Crystal  Space group  Method  Result
monoclinic SnCuYS3  P2_1/m  MS2  theoretical lowest direct bandgap 1.735 eV
rhombohedral PN9  R-3  MVS  electron effective mass m* 1.82 m_e